Simulation summary

compound & space group & system & theory & result \\
\hline
YAl3N4 & Cm & Fe substituting for Al (Fe_Al), chemically ordered alloy, 2a site, 4 N neighbors, mean bond length 1.96 Å & DD-RSH-CAM & d_min(Fe–N), q = +2 1.94 Å; Δr(Fe) from the lattice site, q = +2 0.16 Å; d_min(Fe–N), q = 0 1.98 Å; Δr(Fe) from the lattice site, q = 0 0.02 Å; d_min(Fe–N), q = -1 2.09 Å; Δr(Fe) from the lattice site, q = -1 0.03 Å \\
alpha-Si3N4 & - & Fe substituting for Si (Fe_Si), 6c site, 4-fold coordinated by nitrogen, average site–N distance 1.74 Å & DD-RSH-CAM & d_min(Fe–N), q = -1 1.89 Å; Δr(Fe) from the lattice site, q = -1 0.07 Å; d_min(Fe–N), q = -2 1.95 Å; Δr(Fe) from the lattice site, q = -2 0.09 Å \\
ScAl7N8 & Cm & Fe substituting for Sc (Fe_Sc), atomically ordered alloy & DD-RSH-CAM & d_min(Fe–N), q = +2 1.87 Å; Δr(Fe) from the lattice site, q = +2 0.04 Å; d_min(Fe–N), q = +1 1.91 Å; Δr(Fe) from the lattice site, q = +1 0.01 Å; d_min(Fe–N), q = 0 1.95 Å; Δr(Fe) from the lattice site, q = 0 0.04 Å \\
wurtzite AlN & P6_3mc & Fe interstitial (Fe_i) & DD-RSH-CAM & d_min(Fe–N), q = +3 1.95 Å; d_min(Fe–N), q = +2 2.02 Å; d_min(Fe–N), q = +1 2.08 Å; d_min(Fe–N), q = 0 2.08 Å \\